When Li_{C} in cubic diamond (carbon) (in its lowest form at each charge) is calculated with HSE06 (remark: the spin is unsure), the relaxation volume in charge state 0 is 5.7 Å^3, the lower bound over defect orientations of the formation energy change per unit tensile biaxial strain in the (001) plane, defect charge 0 is -295 meV/%, the maximum dE_f/dε over defect orientations for biaxial tensile strain in the (001) plane, charge state 0 is -291 meV/%, the minimum ∂E_form/∂ε over orientations, uniaxial tension along [110] with lateral relaxation, charge state 0 is -170 meV/% and the rate of change of the formation energy with uniaxial-stress tensile strain along [110], q = 0, highest value over orientations is -119 meV/%. We ran scalar-relativistic PBE0 on a free pair of neutral fluorine and technetium atoms (lowest electronic state found, relative to the separate atoms) (remark: not checked against measurements) and found that its interaction energy at a separation of 0.5 Å is 777.9 eV, its interaction energy at a separation of 0.6 Å is 423.4 eV, its interaction energy at a separation of 0.7 Å is 231.1 eV, its interaction energy at a separation of 0.8 Å is 130.0 eV, its interaction energy at a separation of 0.9 Å is 75.34 eV and its interaction energy at a separation of 1 Å is 44.27 eV. When the reaction Si-C + NH3 → Si-NH2 + H-C of one molecule with one Si-C bond in hydrogenated amorphous silicon carbide (SiC:H) with 42% H (modelled as Si40C44H60) (at one 1.91 Å bond picked for a low transition state and for a low product, with the attacked Si bonded to 1 H and 3 C, and the leaving C to 1 H and 3 Si at angles of 101°, 103° and 131° to the bond) is calculated with transition-state theory on r2SCAN+rVV10 (remark: not checked against measurements; the glass is a bond-switching model; no tunnelling or back reaction), the base-10 logarithm of the ZPE-inclusive rate prefactor in s⁻¹ at 25 °C is 12.7, the log10(k/s⁻¹) at 400 °C, with the molecule already next to the bond is 5.4, the base-10 logarithm of the per-bond reaction rate in s⁻¹ under equilibrium with the gas phase (p = 1 bar, T = 400 °C) is -2.8, the base-10 logarithm of the ZPE-inclusive rate prefactor in s⁻¹ at 400 °C is 12.6, the log10(k/s⁻¹) at 900 °C, with the molecule already next to the bond is 8.5 and the base-10 logarithm of the per-bond reaction rate in s⁻¹ under equilibrium with the gas phase (p = 1 bar, T = 900 °C) is 0.8. We ran r2SCAN on the recoil ejection of Si(OH) from the surface of Si(100)-(2×1), with one OH and one H on each dimer, and every OH on the same side of the row (kick along the outward normal to the group Si(OH) as a whole, which has 3 Si-Si bonds to the surface and whose Si lies 2.04 Å below the highest atom, 1.18 nm² cell at 0 K) (remark: this method missed its lab check on differences between elements' cohesive energies) and found that its energy required to fully detach neutral Si(OH) without re-optimisation of either fragment is 6.32 eV. When CH adlayer on the Al-terminated Al3Ta (110) facet (1.4 nm² cell) is calculated with rev-vdW-DF2 (remark: not checked against measurements), the average formation energy per adsorbate at a coverage of 0.7 nm⁻², relative to gas-phase CH4 and H2 is 1.43 eV, the average formation energy per adsorbate at a coverage of 2.2 nm⁻², relative to gas-phase CH4 and H2 is 1.38 eV, the average formation energy per adsorbate at a coverage of 4.3 nm⁻², relative to gas-phase CH4 and H2 is 1.49 eV and the average formation energy per adsorbate at a coverage of 6.5 nm⁻², relative to gas-phase CH4 and H2 is 1.57 eV. When an extra K atom in fluorosilicate glass (SiOF) with 7% F (Fermi level at mid-gap) is calculated with r2SCAN (remark: not checked against measurements; the glass is a bond-switching model), the energetically favored charge state is 1 e. We ran optB88-vdW//rev-vdW-DF2 on CFO on the (111) surface of rhodium (remark: the same calculation in rev-vdW-DF2 missed its lab check) and found that its reaction energy of formation from gaseous H2O, CH4, HF and H2 is 1.47 eV. We ran B2GP-PLYP-D3(BJ)//ωB97X-D3(BJ) on TiF4(CO) → TiF3(CO) + F (gas phase) (remark: not checked against measurements) and found that its bond dissociation energy at 0 K is 5.57 eV. We ran HSE06-D3(BJ)//r2SCAN+rVV10 on the reaction O-H* + MoCl5 → O-MoCl4* + HCl at a full inhibitor layer of benzotriazole (bound by benzotriazole + OH* → C6H4N3* + H2O; 3.6 per nm²) on amorphous Al2O3 with 7.2 OH per nm² (1.11 nm² cell) (remark: not checked against measurements; a structure isn't fully relaxed; from a constrained structure, not a true saddle; one patch of a glass that a learned potential made; the slab has a lower form) and found that its ΔE‡ relative to the separated reactants is 3.33 eV, its energy barrier with respect to the adsorbed state is 4.04 eV and its inhibitor-induced shift in transition-state energy (inhibited minus uninhibited surface, each at its best site) is 4.78 eV. We ran r2SCAN+rVV10 on the reaction MoOF4 → MoF4* + O* at a full inhibitor layer of butanethiol (bound by BuSH → C4H9S* + ½ H2; 5.9 per nm²), less one molecule per cell, on bare Mo(110) surface (1.54 nm² cell) (remark: not checked against measurements; the inhibitors move aside, over an unknown barrier) and found that its reaction energy to the adsorbed products, relative to the separated reactants is -3.42 eV. When the WBr5 + Si → WBr4 + SiBr reaction with all species adsorbed on W(110) is calculated with optB88-vdW//rev-vdW-DF2 (remark: this method puts whole depositions too far uphill), the reaction energy for separately adsorbed reactants and products is -0.28 eV. When rutile TiO2 with 2 Al for Ti and 1 O vacancy in 24 formula units (lowest arrangement found, stress-free, space group Amm2) is calculated with DD-PBE0 on r2SCAN+rVV10 geometries (remark: not checked against measurements), the calculated band-gap energy is 3.21 eV. We ran r2SCAN on an In atom (bonded to 6 O; 2.84 Å from the defect) at an O vacancy holding two H (charge 0; as two H on metals; the missing O was bonded to 1 In and 2 Ga; nearest metals Ga at 1.8 Å, In at 2.1 Å, Ga at 2.9 Å, Ga at 3.0 Å and Ga at 3.3 Å) in non-crystalline In-Ga oxide of metal composition In:Ga = 1:1 (remark: not checked against measurements; a learned potential made the glass; includes a lasting rearrangement of the glass; with the core hole its sign may differ) and found that its initial-state ΔBE(In 1s) vs. the In mean in the defect-free film is -0.02 eV and its ΔEB(In 1s, initial state) with respect to the same site in the defect-free cell is 0.07 eV. We ran ωB97M-V//ωB97X-D3(BJ) on gaseous Sb(SiH3)⁻ (anion of: (silyl)antimony) and found that its lowest-energy spin multiplicity is 2. When wurtzite AlN with Sc on 8.33% of the cation sites ((0001) film at 0% biaxial strain, one quasi-random Al44Sc4N48 cell, uniform polarization reversal through the layered hexagonal structure) is calculated with HSE06 on r2SCAN+rVV10 geometries, the calculated band-gap energy (at the transition state) is 3.85 eV. We ran scalar-relativistic r2SCAN on an isolated pair of neutral V and Fe atoms (lowest electronic state found, positive if the Fe end is positive) and found that its permanent dipole moment (PDM) at R = 1.1 Å is -0.94 D, its permanent dipole moment (PDM) at R = 1.2 Å is -1.21 D, its permanent dipole moment (PDM) at R = 1.3 Å is -1.32 D, its permanent dipole moment (PDM) at R = 1.4 Å is -1.21 D, its permanent dipole moment (PDM) at R = 1.5 Å is -1.23 D and its permanent dipole moment (PDM) at R = 1.6 Å is -1.37 D. We ran HISS on V_Ge near the interface of a pseudomorphic Si0.75Ge0.25 epilayer on Si(001) (3.4 Å into the Si0.75Ge0.25 from interface 1, at a site bonded to 2 Ge + 2 Si) (remark: one site in one model; one charge is only metastable; the same calculation in HSE06 missed its lab check) and found that its trap energy ET − EV for the +2/+1 transition, with respect to the Si0.75Ge0.25 valence band is -0.03 eV. We ran RPBE//rev-vdW-DF2 on an adlayer of CHC on Si-terminated TaSi2(10-12) (1.53 nm² cell) (remark: not checked against measurements; the surface itself rearranges; lies above a mixture of thinner and denser layers in rev-vdW-DF2) and found that its average formation energy per adsorbate at a coverage of 7.9 nm⁻², relative to gas-phase CH4 and H2 is 3.69 eV, its average formation energy per adsorbate at a coverage of 9.8 nm⁻², relative to gas-phase CH4 and H2 is 3.89 eV and its average formation energy per adsorbate at a coverage of 10.5 nm⁻², relative to gas-phase CH4 and H2 is 3.99 eV. We ran r2SCAN on wurtzite-structure AlN containing 16.7 at.% zinc and 16.7 at.% titanium relative to total cations ((0001) film at -3% biaxial strain, one quasi-random Al32Zn8Ti8N48 cell, single domain) (remark: not checked against measurements) and found that its elastic stiffness coefficient c11 (Voigt notation) is 379 GPa, its elastic stiffness coefficient c12 (Voigt notation) is 174 GPa, its elastic stiffness coefficient c13 (Voigt notation) is 128 GPa, its elastic stiffness coefficient c33 (Voigt notation) is 381 GPa and its elastic stiffness coefficient c44 (Voigt notation) is 83 GPa. When thermal ALD of NiAl on Al/Ni-terminated NiAl(110) from NiCp(NO), then AlI3, then H2 (doses: 10 Pa for 2 s then 100 Pa for 10 s then 100 Pa for 10 s, with 5 s purges) is calculated with a mean-field microkinetic model on optB88-vdW//rev-vdW-DF2 (worse than guessing on published processes) (remark: this model missed its lab check; the model has no sink for the precursor's carbon, so any that stays limits growth; saturation is unsure, as dense layers rebuild the surface; no growth of NiAl, with solid AlN favoured; that may be false, as this functional puts deposition too far uphill), the net Al growth per cycle at 100 °C is 0.00 atoms/nm², the net Ni growth per cycle at 100 °C is 0.00 atoms/nm², the net Al growth per cycle at 200 °C is 0.00 atoms/nm² and the net Ni growth per cycle at 200 °C is 0.00 atoms/nm². We ran optB86b-vdW on a 5-layer MoSe2 slab with the stacking sequence AbA-CaC-AbA-CaC-AbA (sites lettered from the bottom, anions in capitals) (remark: not checked against measurements) and found that its interlayer distance between the facing atomic planes of layers 1 and 2 from the bottom is 3.169 Å, its interlayer distance between the facing atomic planes of layers 2 and 3 from the bottom is 3.169 Å, its interlayer distance between the facing atomic planes of layers 3 and 4 from the bottom is 3.169 Å and its interlayer distance between the facing atomic planes of layers 4 and 5 from the bottom is 3.169 Å. We ran rev-vdW-DF2//r2SCAN+rVV10 on the removal of one surface atom as AlO(g) on RuAl (110) surface, bare before adsorption, with 12.0 × 10¹⁴ O atoms/cm² adsorbed (1.00 nm² cell) (remark: not checked against measurements; a rebuilt layer, which a real surface needn't reach; an upper bound; r2SCAN+rVV10's magnetism here may be an artefact; this coverage is unstable against its neighbours, or a lower structure was missed) and found that its minimum removal energy over the sites sampled, any ligands coming from the surface is 7.73 eV. When the gas-phase reaction WF5(OSiMe3) → WF5 + OSiMe3 is calculated with PBE0-D3(BJ), the reactant W-O distance to the leaving group is 1.807 Å, the total Wiberg-Mayer bond order to the leaving ligand is 1.14, the relaxed force constant (1/compliance constant) of the scissile bond is 581 N/m, the q_Bader(LG), reactant (LG = leaving group) is -0.38 e and the bond snapping energy (electronic, unrelaxed fragments) is 572 kJ mol⁻¹. We ran r2SCAN-D4//ωB97X-D3(BJ) on the gas-phase ion-pair formation e⁻ + MoFCl → MoF⁺ + Cl⁻ + e⁻ (remark: not checked against measurements) and found that its minimum energy thermochemically required for the reaction at 0 K is 8.76 eV. When gaseous NiF(dmap) (name: (1-dimethylamino-2-propoxo)fluoronickel) is calculated with r2SCAN-D4//ωB97X-D3(BJ) (remark: not checked against measurements; the double hybrid and the other functionals disagree), the vertical electron affinity EA_v is 0.51 eV. When Sc on Zn's site in ZnInGaO4 (space group R3m) is calculated with DD-RSH-CAM + a hydrogenic model with r2SCAN's band mass (remark: less sure for a partly filled d or f shell; the host's gap may be too wide; this method missed its lab check), the ε(+/0) − Ev is 4.44 eV and the Ec − ε(+/0) is 0.03 eV. When an O atom (bonded to 2 In, 1 Ga and 1 Zn; 2.99 Å from the defect) at an O vacancy (charge +2; the missing O was bonded to 1 In, 1 Ga and 2 Zn; nearest metals Zn at 2.4 Å, Zn at 2.4 Å, Ga at 2.6 Å, Zn at 3.3 Å and Ga at 3.4 Å) in amorphous phase of In-Ga-Zn-O with 1:1:2 cation stoichiometry is calculated with r2SCAN (remark: not checked against measurements; a learned potential made the glass; includes a lasting rearrangement of the glass; without the cell's charged background, about 0.2 eV higher per unit of positive charge; with the core hole its sign may differ), the initial-state ΔBE(O 1s) vs. the O mean in the defect-free film is 0.04 eV and the ΔEB(O 1s, initial state) with respect to the same site in the defect-free cell is -0.25 eV. We ran r2SCAN on r2SCAN+rVV10 geometries on a surface Ni atom (bonded to H and 5 Si, and to Al of the adsorbate; 0.2 Å above the adsorbate-free surface's top heavy atom) beside intact adsorbed AlH3(NMe3) on bare NiSi(010), in the setting Pnma, whose b is the shortest axis (coverage 0.89 per nm²) (remark: the thin slab distorts; the surface is metastable, as it has a lower form; at best metastable, as a reacted form is lower) and found that its initial-state Bader charge of Ni (no core hole) is -0.34 e and its Bader charge on core-ionised Ni, counting the hole's positive charge is 0.03 e. We ran BEEF-vdW on rescaled rev-vdW-DF2 geometries on the Br_Zr defect 4.6 Å beneath the Si-terminated (021) surface of ZrSi2 (axes c < a < b, Br relaxes off the site) (remark: the same calculation in rev-vdW-DF2 missed its lab check on pure metals; a host atom moved far off its site) and found that its substitution energy ΔE_sub (Br source: HBr gas minus 0.5 H2, Zr sink: solid Zr) is 5.65 eV. We ran scalar-relativistic MP2 on a free pair of neutral hydrogen and chlorine atoms (lowest electronic state found, head-on collision, by centre-of-mass energy) (remark: not checked against measurements) and found that its r_min at 1000 eV is 0.1214 Å and its r_min at 3000 eV is 0.0567 Å. When a Cl atom (in Cl2Hf; bonded to Hf) of the adsorbed product of the step HfCl3* → HfCl2* + Cl* (earlier: HfCl4 dissociates at its bond to Cl) on clean (-111)-oriented monoclinic HfO2 surface (coverage 0.76 per nm²) is calculated with r2SCAN ΔSCF on r2SCAN+rVV10 geometries (remark: not checked against measurements; the product may have lower forms), the EB(Cl 2p3/2) − EB(Cl 2p3/2, Cl bonded to Hf in HfCl4 gas) is -2.31 eV, the initial-state component of the Cl 2p3/2 binding energy shift with respect to Cl bound to Hf in gaseous HfCl4 is -1.35 eV and the final-state contribution to the Cl 2p3/2 core-level shift relative to Cl bonded to Hf in gas-phase HfCl4 is -0.96 eV. We ran r2SCAN on an O atom (neighbours Ga at 1.84 Å (which has 3 O), Ga at 1.85 Å (4 O), Zn at 1.98 Å (4 O); 3.17 Å from the defect) at an O vacancy (charge +1; the missing O was bonded to 2 Ga and 1 Zn; nearest metals Zn at 1.8 Å, Ga at 1.8 Å, Ga at 2.3 Å, Zn at 3.5 Å and In at 3.6 Å) in amorphous phase of In-Ga-Zn-O with 1:4:1 cation stoichiometry (remark: not checked against measurements; a learned potential made the glass; this form is never the stable one in HSE06) and found that its ¹⁷O isotropic hyperfine coupling constant is -45.5 MHz, its oxygen-17 principal hyperfine parameter A of smallest magnitude is -29.8 MHz, its principal value of A(¹⁷O) with the second-largest magnitude is -30.1 MHz and its principal ¹⁷O HFCC (largest in magnitude) is -76.5 MHz.